DFT results

With optB88-vdW//rev-vdW-DF2, we obtain for the formation of Al(CH3)2* and CH3* from Al(CH3)3* on the (10-15) facet of Ru already carrying 7.4 CH3* per nm² (surface cell area 1.35 nm²) (remark: the same calculation in rev-vdW-DF2 missed its lab check on clean surfaces' barriers; the layer rearranges into a higher form than its reference, and a lower one may exist; any barrier to entering the layer is left out) a saddle-point energy with respect to the gaseous reactant of -0.85 eV. Calculations on the reaction chd* → cyclo[CH2CHCHCHCHCH]* + H* on Rh(111) precovered with 6.0 Cl per nm² (1.01 nm² cell, chd: 1,3-cyclohexadiene) with rev-vdW-DF2 (remark: this method missed its lab check on clean surfaces' barriers; the layer rearranges into a higher form than its reference, and a lower one may exist; any barrier to entering the layer is left out) yield a saddle-point energy with respect to the gaseous reactant of -0.97 eV. With rev-vdW-DF2, we obtain for the reaction SiHCl3* → SiCl3* + H* on Si-terminated TaSi2(10-12) precovered with 7.9 CH3O per nm² (surface cell area 1.53 nm²) (remark: this method missed its lab check on clean surfaces' barriers; the layer has a lower arrangement that the search missed; the surface itself rearranges; counts from the reactant's rearranged layer; the search may have missed a lower arrangement of the layer; may include a further rebuilding of the surface; the barrier may be too low, as DFT didn't follow the whole path) a saddle-point energy with respect to the gaseous reactant of 0.10 eV. Calculations on the reaction Mo(C6H6)(CO)3* → Mo(cyclo[CCHCHCHCHCH])(CO)3* + H* on Mo(110) precovered with 11.4 O per nm² (surface cell area 1.75 nm²) with RPBE//rev-vdW-DF2 (remark: the layer has a lower arrangement that the search missed; the layer rearranges into a higher form than its reference, and a lower one may exist; any barrier to entering the layer is left out) yield a saddle-point energy with respect to the gaseous reactant of 3.16 eV.